Calculated properties

Formula  Symmetry  Method  Mean distance from the P site to its 6 nearest neighbours [Å]
InP$_6$Sc$_3$Y$_2$  No. 8  GGA-PBE  2.744